At the r2SCAN+rVV10 level, the reaction O-H* + InMe3 → O-InMe2* + CH4 (first ligand exchange) on hydroxylated bixbyite Y2O3(111), with 3.1 bridging OH per nm² (1.94 nm² cell) shows a length of the new In-O bond in the product of 2.21 Å.
At the r2SCAN+rVV10 level, the reaction (O)2Zr(NMe2)2* + H2O → (O)2Zr(NMe2)(OH)* + HNMe2 (co-reactant's ligand exchange; following O-H* + Zr(NMe2)4 → O-Zr(NMe2)3* + HNMe2 and then O-H* + O-Zr(NMe2)3* → (O)2Zr(NMe2)2* + HNMe2; the grafted Zr is bonded to two O and one OH of the surface) on amorphous SiO2 surface with 4.1 OH groups per square nanometer (1.45 nm² cell) (remark: not checked against measurements; includes a rearrangement of the surface; one patch of a glass that a learned potential made) shows an adsorption energy before reaction (negative if bound) of -0.82 eV.
At the HSE06 level, Pd on Hf's site in HfZrO4 [P21] (an ordered alloy) (remark: less sure for a partly filled d or f shell; the host's gap may be too narrow) shows a transition level above valence band (-3/-4) of 4.38 eV and a transition level below conduction band (-3/-4) of 1.35 eV.
According to r2SCAN, the O_i-Mg_Si complex in 4H-silicon carbide (4H polytype, charge 0, on the C site with 4 Si at 1.88 to 1.90 Å and the Si site with 4 C at 1.88 to 1.89 Å) (remark: such values missed their lab check) has an initial-state Si 2p binding-energy shift from the perfect crystal (mean over 2 atoms 3.6 Å from the defect's centre) of -0.30 eV, an initial-state C 1s binding-energy shift from the perfect crystal (mean over 2 atoms 3.7 Å from the defect's centre) of 0.22 eV, an initial-state Si 2p binding-energy shift from the perfect crystal (one atom 3.9 Å from the defect's centre) of 0.03 eV, an initial-state C 1s binding-energy shift from the perfect crystal (one atom 4.2 Å from the defect's centre) of 0.33 eV and an initial-state C 1s binding-energy shift from the perfect crystal (one atom 4.3 Å from the defect's centre) of 0.31 eV.
According to DD-PBE0 on HSE06 geometries, the Hf_Zr-C_O complex in m-zirconium dioxide (charge +3, spin 1/2, on the O site with 3 Zr at a mean 2.09 Å, about C1 symmetry, nucleus: O with 1 C at 1.39 Å and 3 Zr at 2.21 to 2.63 Å, 1.39 Å from the atom with the most spin) has an isotropic ¹⁷O hyperfine coupling a of -9.28 MHz, an axial ¹⁷O hyperfine coupling b (A∥ = a + 2b) of -14.8 MHz, a quadrupole coupling eQVzz/h of ¹⁷O of -7.75 MHz and a net spin on the atom (in its Voronoi cell) of 0.094 electrons.
According to r2SCAN+rVV10, a lone Mg adatom on stepped Au(111) at the B step (triangular microfacet) (remark: this method missed its lab check on barriers) has a hopping barrier on the upper terrace of 0.104 eV, a hopping barrier along the step's foot of 0.195 eV, a barrier for descending the step by a hop, from its upper edge of 0.304 eV, a Ehrlich-Schwoebel barrier by a hop (descent saddle less terrace saddle) of 0.232 eV, a barrier for descending the step by exchange, from its upper edge of 0.061 eV and a Ehrlich-Schwoebel barrier by exchange (descent saddle less terrace saddle) of -0.011 eV.
According to r2SCAN, ruthenium monosilicide (RuSi) [Pm-3m, no. 221] (under a constant hydrostatic pressure of 8 GPa, in shear on (110) along [001], other stresses relaxed, stress and strain counted from the hydrostatic state) has a lowest phonon frequency (over a small supercell's wavevectors without the translations, negative if imaginary, at 7% shear strain) of 3.76 THz and a lowest phonon frequency (over a small supercell's wavevectors without the translations, negative if imaginary, at 10.5% shear strain) of 2.44 THz.
At the r2SCAN level, Mg migration by the interstitial mechanism in RhSi [Pnma] (axes b < a < c) (remark: not checked against measurements) shows a migration barrier (along [010]) of 0.68 eV, a migration barrier (within the (100) plane) of 0.95 eV, a migration barrier (in all three dimensions) of 1.57 eV, a solution energy at the highest saddle (against bulk Mg) of 3.49 eV, an energy of the true interstitial above the lowest form, where it takes a host atom's site of 0.06 eV and a migration barrier as a true interstitial, never resting on a host atom's site of 0.90 eV.
At the rev-vdW-DF2 level, the reaction Rh(EtCp)(chd)* → Rh(chd)* + (EtCp)* on Rh(111) precovered with 5.7 NH per nm² (1.57 nm² cell, chd: 1,3-cyclohexadiene) (remark: this method missed its lab check on clean surfaces' barriers; the clean surface's value is doubtful; DFT didn't follow the whole path; it binds differently on the clean surface) shows an energy of the transition state less that on the clean surface, both relative to the gas of 2.16 eV.
At the binary-encounter-Bethe (BEB) theory on G0W0 levels//ωB97X-D3(BJ) level, gaseous HfF3Cl (name: chlorotrifluorohafnium) (remark: not checked against measurements) shows a total electron-impact ionization cross section at 200 eV of 8.77 Å², a total electron-impact ionization cross section at 500 eV of 5.56 Å² and a total electron-impact ionization cross section at 1000 eV of 3.48 Å².
At the r2SCAN+rVV10 with HSE06 band edges level, the Na_Mo defect in 2H-molybdenum ditelluride [P63/mmc, no. 194] (in the growth that favours it most, with chemical potentials relative to the elements of -1.61 eV for Na and -0.75 eV for Mo) (remark: not checked against measurements) shows a formation energy with Fermi level at valence band top (charge +1) of 3.83 eV, a formation energy with Fermi level at valence band top (charge 0) of 3.94 eV, a formation energy with Fermi level at valence band top (charge -1) of 4.36 eV, a formation energy with Fermi level at valence band top (charge -2) of 5.06 eV and a formation energy with Fermi level in mid gap of 3.76 eV.
At the harmonic transition-state theory on r2SCAN+rVV10//rev-vdW-DF2 level, the elementary step AlHI* → AlH* + I* at the Al/Ir-terminated (110) surface of IrAl (remark: the same calculation in rev-vdW-DF2 missed its lab check on barriers; a bond is so stretched that an adsorbate may be little more than its pieces) shows a log10 of the forward rate constant in s⁻¹ (200 °C) of 4.1, a log10 of the forward rate constant in s⁻¹ (300 °C) of 5.5 and a log10 of the forward rate constant in s⁻¹ (400 °C) of 6.5.